First-principles data

Calculations on a gain peak (mostly the antisymmetric C-H stretch of CH3 bonded to Al) in the infrared difference spectrum (after less before, reacting groups only, field normal to the surface, 20 cm-1 line width) of the step AlMe2* → AlMe* + Me* (earlier: AlMe3 monomer dissociates at its bond to Me) on bare amorphous-InGaZnO4 surface (1.2 nm² supercell) with r2SCAN+rVV10 (remark: not checked against measurements; one small patch, and a learned potential made the glass; the product may have lower forms) yield an increase in I_IR per cell, reported as one line of the same peak amplitude of 2.9 km/mol.
Calculations on a gain peak (mostly the wag of CH2 bonded to C and S) in the infrared difference spectrum (after less before, reacting groups only, field normal to the surface, 20 cm-1 line width) of the step EtSH → SEt* + H* (EtSH dissociates at a bond to H) on Cu(111) (clean) (0.9 nm² supercell) with r2SCAN+rVV10 (remark: not checked against measurements; the product may have lower forms) yield an increase in I_IR per cell, reported as one line of the same peak amplitude of 11 km/mol.
Calculations on a gain peak (mostly the O-H stretch of hydrogen-bonded OH bonded to two Al; the lower in wavenumber of 2 such) in the infrared difference spectrum (after less before, reacting groups only, field normal to the surface, 20 cm-1 line width) of the step O-SiMe3* + AlMe3 → O-AlMe2* + SiMe4 (earlier: SiMe3(NMe2) binds at O-H and loses NMe2 as HNMe2) on hydroxyl-covered (0001) face of alpha-Al2O3 with 15.3 bridged OH groups/nm² (1.4 nm² supercell) with r2SCAN+rVV10 (remark: not checked against measurements; the product may have lower forms) yield an increase in I_IR per cell, reported as one line of the same peak amplitude of 230 km/mol.
With r2SCAN+rVV10, we obtain for a gain peak (mostly the O-H stretch of OH bonded to Hf and Si) in the infrared difference spectrum (after less before, reacting groups only, field normal to the surface, 20 cm-1 line width) of the step O-H* + Hf(NEt2)4 → O-Hf(NEt2)3* + HNEt2 on α-cristobalite SiO2(101) slab bearing 4.9 single silanols (≡Si-OH) per square nanometer of surface (1.6 nm² supercell) (remark: not checked against measurements; the product may have lower forms) an increase in I_IR per cell, reported as one line of the same peak amplitude of 15 km/mol.
Calculations on a gain peak (mostly the antisymmetric C-H stretch of CH3 bonded to C) in the infrared difference spectrum (after less before, reacting groups only, field normal to the surface, 20 cm-1 line width) of the step ZnEt* → Zn* + Et* (earlier: ZnEt2 dissociates at its bond to Et) on Ru(0001) (clean) (1.0 nm² supercell) with r2SCAN+rVV10 (remark: not checked against measurements; the product may have lower forms) yield an increase in I_IR per cell, reported as one line of the same peak amplitude of 4.8 km/mol.
Calculations on a gain peak (mostly the O-H stretch of OH bonded to two Hf) in the infrared difference spectrum (after less before, reacting groups only, field normal to the surface, 20 cm-1 line width) of the step O-H* + MoO2Cl2 → O-MoO2Cl* + HCl on hydroxylated monoclinic HfO2(001), with 7.6 bridging OH per nm² (1.1 nm² cell) with r2SCAN+rVV10 (remark: not checked against measurements; the product may have lower forms) yield an increase in I_IR per cell, reported as one line of the same peak amplitude of 23 km/mol.